Computed values

orthorhombic MgBaH4 (Cmcm), (010) surface, outermost layer 2 H, subsurface Ba, from the bulk band edges
functional: r²SCAN
electron affinity: 2.15 eV

TmBi2O4Br (P4/mmm), (102) surface, ending in O over O and Bi, from the bulk band edges
functional: HSE06
remark: 4f levels left out
electron affinity: 3.94 eV

Ag3PO4 (P-43n), (211) surface, ending in 2 O over Ag, from the bulk band edges
functional: r²SCAN
electron affinity: 5.83 eV

CaTi2O4-type Cr2MgO4, (131) surface, outermost layer half a layer of O, subsurface half a layer of MgO, half a layer of Cr2O, half a layer of MgO, half a layer of O and O, from the bulk band edges
functional: r²SCAN+U
electron affinity: 1.84 eV

rhombohedral RuGaF6 (R-3), (01-12) surface, outermost layer F, subsurface 2 F, from the bulk band edges
functional: r²SCAN
electron affinity: 6.52 eV

orthorhombic GaNaK2P2 (Ibam), (010) surface, outermost layer K, subsurface P, from the bulk band edges
functional: r²SCAN+rVV10
electron affinity: 0.43 eV

orthorhombic CuSrO2, (010) surface, outermost layer O, subsurface Sr, from the bulk band edges
functional: HSE06
electron affinity: 0.85 eV

monoclinic Sn3Ca2O8 (C2/m), (001) surface, outermost layer O, subsurface O and 2 Sn, from the bulk band edges
functional: r²SCAN
electron affinity: 4.19 eV

tetragonal CuSrSeF (P4/nmm), (101) surface, outermost layer Sr, subsurface CuF, from the bulk band edges
functional: r²SCAN
electron affinity: 0.73 eV

orthorhombic InCa3P3 (Pnma), (100) surface, outermost layer half a layer of P, subsurface Ca, Ca, P, Ca, InP, InP, Ca, P, Ca, Ca and 2 P, from the bulk band edges
functional: HSE06
electron affinity: 2.17 eV

perovskite CrTlO3, (010) surface, outermost layer O, subsurface Cr, from the bulk band edges
functional: r²SCAN+U
electron affinity: 5.27 eV

monoclinic Ga2Ag2Te3Se (C2), (11-1) surface, outermost layer Te, subsurface AgGa, from the bulk band edges
functional: r²SCAN+rVV10
electron affinity: 4.50 eV

monoclinic IrZn2CuO6 (P21/c), (001) surface, outermost layer Zn, subsurface O, from the bulk band edges
functional: r²SCAN
electron affinity: 5.10 eV

tetragonal Sn2CdBeP4 (I-4), (001) surface, outermost layer half a layer of P, subsurface CdSn, from the bulk band edges
functional: HSE06
electron affinity: 4.01 eV

tetragonal Au2SrO4 (I41/a), (121) surface, outermost layer half a layer of Au, subsurface O, from the bulk band edges
functional: HSE06
electron affinity: 3.59 eV

monoclinic AgLa2P2O (C2/m), (40-3) surface, outermost layer P, subsurface O, from the bulk band edges
functional: r²SCAN
electron affinity: 3.38 eV